[PBEsol energies in the five-frequency model] Tl dissolved in Cu at 240°C under +0.4 GPa (remark: positive pressure is hydrostatic tension): activation energy of the solute's diffusion = 1.75 eV